Li3FeN2 in Ibam | DFT-HSE06 | computed band gap: 3.12 eV
tetragonal chromium ferrite in P4₁22 | r2SCAN+U | shear modulus: 61 GPa | Young's modulus: 165 GPa
cubic AgSc₂Zn in Fm3̄m, neutral vacancy on the Zn sublattice | DFT-r2SCAN | change of the net moment by a vacancy: 0.00 μB
Tl2(CN2)3 in R-3c | DFT-HSE06 | computed least direct gap: 2.24 eV | computed band gap with spin-orbit coupling: 2.23 eV | density: 5.14 g/cm³ | energy above competing phases: 514 meV/atom
Cu16In8Al8SnS31 in P1 | r2SCANh | computed band gap with spin-orbit coupling: 0.86 eV | density: 4.23 g/cm³ | energy above competing phases: 43 meV/atom
triclinic CuN₈Ti₁₀ in P1 | DFT-r2SCAN | magnetic moment: 0.00 μB/atom
trigonal CuGaS₄SrZn in P3₁ | DFT-r2SCAN | energy above competing phases: 36 meV/atom
KNaNd4Co4Si4 in P4mm | r2SCAN+rVV10 | formation energy: -0.53 eV/atom